DFT results

compound  system  theory  remark  result
an N vacancy with added F near the interface of Al2O3 on GaN(0001)  4.1 Å into the GaN from interface 1, the Ga face, (0001), of GaN against Al2O3  HSE  one site in one model  net spin moment (charge state +1) 1 μB; length of the F atom's shortest bond, to Ga (charge state +1) 2.028 Å; intrinsic atomic orbital (IAO) charge of the F atom (charge state +1) -0.43 e; largest Hirshfeld spin of one atom, on Ga (charge state +1) 0.31 μB
am-Ga2O3  O atom (bonded to 3 Ga; 3.92 Å from the defect) at an O vacancy holding one H (charge +1; as H on metal; the missing O was bonded to 3 Ga; nearest metals Ga at 1.8 Å, Ga at 2.2 Å, Ga at 2.3 Å, Ga at 3.1 Å and Ga at 3.6 Å)  LAK on r2SCAN geometries  such values missed their lab check; a learned potential made the glass  quadrupole coupling C_Q of ¹⁷O 5.04 MHz